{"formula": "C6H12CaO14P2", "sg": "P-1", "xc": "r2SCAN+rVV10 and r2SCAN", "wavenumber of the most intense infrared band [cm^-1]": 2911, "intensity of the strongest IR band [km/mol]": 7212, "total IR intensity [km/mol]": 30244, "highest polar LO phonon frequency [cm^-1]": 3624}
{"formula": "CrO(PO4)", "sg": "Pnma", "xc": "r2SCAN+U and HSE06", "wavenumber of the most intense infrared band [cm^-1]": 949, "intensity of the strongest IR band [km/mol]": 2542, "total IR intensity [km/mol]": 8052, "highest polar LO phonon frequency [cm^-1]": 1189}
{"formula": "Ni(H2PO4)2·2H2O", "sg": "P21/c", "xc": "r2SCAN+U+rVV10 and HSE06", "wavenumber of the most intense infrared band [cm^-1]": 3036, "intensity of the strongest IR band [km/mol]": 5218, "total IR intensity [km/mol]": 27517, "highest polar LO phonon frequency [cm^-1]": 3410}
{"formula": "Zn4MnTe5", "sg": "I-4", "xc": "r2SCAN+rVV10 and PBEsol+U", "wavenumber of the most intense infrared band [cm^-1]": 176, "intensity of the strongest IR band [km/mol]": 402, "total IR intensity [km/mol]": 1329, "highest polar LO phonon frequency [cm^-1]": 210}
{"formula": "FeAs2O", "sg": "Pmc21", "xc": "r2SCAN+rVV10 and PBEsol+U", "wavenumber of the most intense infrared band [cm^-1]": 504, "intensity of the strongest IR band [km/mol]": 901, "total IR intensity [km/mol]": 1822, "highest polar LO phonon frequency [cm^-1]": 562}
{"formula": "RbGe3NbO9", "sg": "P-6c2", "xc": "r2SCAN", "wavenumber of the most intense infrared band [cm^-1]": 716, "intensity of the strongest IR band [km/mol]": 4123, "total IR intensity [km/mol]": 13499, "highest polar LO phonon frequency [cm^-1]": 926}
{"formula": "Sr5P8", "sg": "C2/m", "xc": "r2SCAN+rVV10 and r2SCAN", "wavenumber of the most intense infrared band [cm^-1]": 444, "intensity of the strongest IR band [km/mol]": 1297, "total IR intensity [km/mol]": 6237, "highest polar LO phonon frequency [cm^-1]": 474}
{"formula": "Zr3O3N2", "sg": "Cm", "xc": "r2SCAN", "wavenumber of the most intense infrared band [cm^-1]": 433, "intensity of the strongest IR band [km/mol]": 4840, "total IR intensity [km/mol]": 13551, "highest polar LO phonon frequency [cm^-1]": 796}
{"formula": "In2IrO6", "sg": "Pnnm", "xc": "r2SCAN and HSE06", "wavenumber of the most intense infrared band [cm^-1]": 575, "intensity of the strongest IR band [km/mol]": 1822, "total IR intensity [km/mol]": 10598, "highest polar LO phonon frequency [cm^-1]": 749}
{"formula": "zinc hydroxide fluoride (Zn(OH)F)", "sg": "Pnma", "xc": "r2SCAN", "wavenumber of the most intense infrared band [cm^-1]": 3684, "intensity of the strongest IR band [km/mol]": 503, "total IR intensity [km/mol]": 1586, "highest polar LO phonon frequency [cm^-1]": 3719}
{"formula": "RuSi4P4", "sg": "P1", "xc": "r2SCAN", "wavenumber of the most intense infrared band [cm^-1]": 491, "intensity of the strongest IR band [km/mol]": 400, "total IR intensity [km/mol]": 3255, "highest polar LO phonon frequency [cm^-1]": 534}
{"formula": "strontium thioindate (SrIn2S4)", "sg": "Fddd", "xc": "r2SCAN+rVV10 and r2SCAN", "wavenumber of the most intense infrared band [cm^-1]": 332, "intensity of the strongest IR band [km/mol]": 251, "total IR intensity [km/mol]": 2218, "highest polar LO phonon frequency [cm^-1]": 364}
{"formula": "bastnäsite (cerium(III) carbonate fluoride)", "xc": "r2SCAN+U and HSE06", "wavenumber of the most intense infrared band [cm^-1]": 1421, "intensity of the strongest IR band [km/mol]": 2045, "total IR intensity [km/mol]": 4891, "highest polar LO phonon frequency [cm^-1]": 1572}
{"formula": "Cu4ZrSe4", "sg": "I-42m", "xc": "r2SCAN", "wavenumber of the most intense infrared band [cm^-1]": 297, "intensity of the strongest IR band [km/mol]": 306, "total IR intensity [km/mol]": 580, "highest polar LO phonon frequency [cm^-1]": 305}
{"formula": "SrVO3", "sg": "P21/m", "xc": "r2SCAN+U and HSE06", "wavenumber of the most intense infrared band [cm^-1]": 642, "intensity of the strongest IR band [km/mol]": 1974, "total IR intensity [km/mol]": 4805, "highest polar LO phonon frequency [cm^-1]": 894}
{"formula": "In2GeTe6", "sg": "C2/c", "xc": "r2SCAN+rVV10 and r2SCAN", "wavenumber of the most intense infrared band [cm^-1]": 185, "intensity of the strongest IR band [km/mol]": 242, "total IR intensity [km/mol]": 1250, "highest polar LO phonon frequency [cm^-1]": 242}
{"formula": "RbHTeOF4", "sg": "C2/c", "xc": "r2SCAN", "wavenumber of the most intense infrared band [cm^-1]": 3391, "intensity of the strongest IR band [km/mol]": 1695, "total IR intensity [km/mol]": 3618, "highest polar LO phonon frequency [cm^-1]": 3433}
{"formula": "Sr3FeRhO6", "sg": "R-3c", "xc": "r2SCAN+U and HSE06", "wavenumber of the most intense infrared band [cm^-1]": 563, "intensity of the strongest IR band [km/mol]": 1464, "total IR intensity [km/mol]": 6860, "highest polar LO phonon frequency [cm^-1]": 640}
{"formula": "BiAlTeO6", "sg": "P-31c", "xc": "r2SCAN", "wavenumber of the most intense infrared band [cm^-1]": 529, "intensity of the strongest IR band [km/mol]": 2530, "total IR intensity [km/mol]": 8752, "highest polar LO phonon frequency [cm^-1]": 756}
{"formula": "Sc2CF2", "sg": "P-3m1", "xc": "r2SCAN+rVV10 and r2SCAN", "wavenumber of the most intense infrared band [cm^-1]": 438, "intensity of the strongest IR band [km/mol]": 3571, "total IR intensity [km/mol]": 6698, "highest polar LO phonon frequency [cm^-1]": 704}
{"formula": "layered double perovskite Cs4Bi2CdCl12", "xc": "r2SCAN+rVV10 and r2SCAN", "wavenumber of the most intense infrared band [cm^-1]": 223, "intensity of the strongest IR band [km/mol]": 1489, "total IR intensity [km/mol]": 3206, "highest polar LO phonon frequency [cm^-1]": 293}
{"formula": "SrCd2P2", "sg": "P-3m1", "xc": "r2SCAN", "wavenumber of the most intense infrared band [cm^-1]": 227, "intensity of the strongest IR band [km/mol]": 1633, "total IR intensity [km/mol]": 2498, "highest polar LO phonon frequency [cm^-1]": 293}
{"formula": "Sr6ZrO8", "sg": "Fm-3m", "xc": "r2SCAN", "wavenumber of the most intense infrared band [cm^-1]": 210, "intensity of the strongest IR band [km/mol]": 3547, "total IR intensity [km/mol]": 10239, "highest polar LO phonon frequency [cm^-1]": 527}
{"formula": "BaSc2Te4", "sg": "Pnma", "xc": "r2SCAN+rVV10 and r2SCAN", "wavenumber of the most intense infrared band [cm^-1]": 196, "intensity of the strongest IR band [km/mol]": 700, "total IR intensity [km/mol]": 2932, "highest polar LO phonon frequency [cm^-1]": 250}
{"formula": "Y4Al4O11", "sg": "Pm", "xc": "r2SCAN", "wavenumber of the most intense infrared band [cm^-1]": 431, "intensity of the strongest IR band [km/mol]": 2065, "total IR intensity [km/mol]": 17889, "highest polar LO phonon frequency [cm^-1]": 750}
{"formula": "ZnAl2VO6", "sg": "C2/c", "xc": "r2SCAN+U and HSE06", "wavenumber of the most intense infrared band [cm^-1]": 667, "intensity of the strongest IR band [km/mol]": 2382, "total IR intensity [km/mol]": 9226, "highest polar LO phonon frequency [cm^-1]": 980}
{"formula": "Bi2ZnPdO6", "sg": "R3", "xc": "r2SCAN", "wavenumber of the most intense infrared band [cm^-1]": 201, "intensity of the strongest IR band [km/mol]": 1334, "total IR intensity [km/mol]": 8383, "highest polar LO phonon frequency [cm^-1]": 617}
{"formula": "Na4Li5(BO3)3", "sg": "C2/c", "xc": "r2SCAN", "wavenumber of the most intense infrared band [cm^-1]": 1208, "intensity of the strongest IR band [km/mol]": 1564, "total IR intensity [km/mol]": 10642, "highest polar LO phonon frequency [cm^-1]": 1367}
{"formula": "PtGeSe", "sg": "Pca21", "xc": "r2SCAN", "wavenumber of the most intense infrared band [cm^-1]": 260, "intensity of the strongest IR band [km/mol]": 160, "total IR intensity [km/mol]": 690, "highest polar LO phonon frequency [cm^-1]": 276}
{"formula": "Ba2ZnBiP", "sg": "P21/m", "xc": "r2SCAN+rVV10 and r2SCAN", "wavenumber of the most intense infrared band [cm^-1]": 340, "intensity of the strongest IR band [km/mol]": 635, "total IR intensity [km/mol]": 1925, "highest polar LO phonon frequency [cm^-1]": 368}
{"formula": "Ba2VOF6", "sg": "Cc", "xc": "r2SCAN+U and HSE06", "wavenumber of the most intense infrared band [cm^-1]": 807, "intensity of the strongest IR band [km/mol]": 1371, "total IR intensity [km/mol]": 4080, "highest polar LO phonon frequency [cm^-1]": 995}
{"formula": "α-Sr2Cu(BO3)2", "xc": "r2SCAN and HSE06", "wavenumber of the most intense infrared band [cm^-1]": 1177, "intensity of the strongest IR band [km/mol]": 2251, "total IR intensity [km/mol]": 7269, "highest polar LO phonon frequency [cm^-1]": 1395}